At the PET-OMat-S (machine-learned potential) level, InIrY [C2/m] (remark: doubtful: it relaxed to a cell whose proportions differ from the given one's by over 8%) shows a bulk modulus of 76 GPa.
According to DFT (PBEsol), TaYGe [P4/nmm] has a bulk modulus of 116 GPa.
At the MACE-MPA-0+D3(BJ) (machine-learned potential) level, Cu2B2SSe3 [P1] shows a bulk modulus of 101 GPa.
According to r2SCAN meta-GGA, Al4NiCo2 [R-3m] has a bulk modulus of 159 GPa.
At the DFT (PBEsol) level, Ga3InSbAs3 [P1] shows a bulk modulus of 60 GPa.
At the DFT (PBEsol) level, HfCo4Zn2Ge [P4/mmm] shows a bulk modulus of 195 GPa.
At the r2SCAN meta-GGA level, InMnTiC [P63mc] shows a bulk modulus of 101 GPa.
At the PET-OMat-S (machine-learned potential) level, Au2Rb2Cs2PAs [Pm] shows a bulk modulus of 14 GPa.
According to r2SCAN meta-GGA, Co8W2MoTa [P3m1] has a bulk modulus of 298 GPa.
According to DFT (PBEsol), Mo5Hf [Cmmm] has a bulk modulus of 243 GPa.
According to PET-OMat-S (machine-learned potential), Pd2V5 [I4/mmm] has a bulk modulus of 171 GPa.
According to MACE-MPA-0 (machine-learned potential), NiTa3 [Pm-3n] has a bulk modulus of 173 GPa.
According to MACE-MPA-0 (machine-learned potential), AlCdPdHf [F-43m] has a bulk modulus of 122 GPa.
According to DFT (PBEsol), NiCo2Fe5 [R3m] has a bulk modulus of 213 GPa.
At the PET-OMAD-S (machine-learned potential) level, PdNb5 [P4/mmm] shows a bulk modulus of 163 GPa.
At the r2SCAN meta-GGA level, CoRu2Si [F-43m] (remark: doubtful: the cell is unstable against strain in DFT) shows a bulk modulus of 233 GPa.
According to PET-OMat-S (machine-learned potential), Ga2Ir2Fe2TiZr [I222] has a bulk modulus of 211 GPa.
At the PET-OMat-S (machine-learned potential) level, AlCuMg2S4 [I-42m] shows a bulk modulus of 65 GPa.
According to MACE-MPA-0+D3(BJ) (machine-learned potential), In3Se2S [P3m1] has a bulk modulus of 28 GPa.
At the SevenNet-l3i5 (machine-learned potential) level, IrNi11 [P-62m] shows a bulk modulus of 237 GPa.
According to r2SCAN meta-GGA, Ba3CaO4 [Cmmm] has a bulk modulus of 82 GPa.
According to PET-OMat-S (machine-learned potential), Ag2CuSn [P4/mmm] has a bulk modulus of 80 GPa.
According to r2SCAN+D3(BJ), CBr2OS [P21/c] (on the lattice of CCl2OS) has a bulk modulus of 20 GPa.
At the DFT (PBEsol) level, Nb2Au4Cd3 [P-3m1] (on the lattice of Zr2Au4Cd3) shows a bulk modulus of 107 GPa.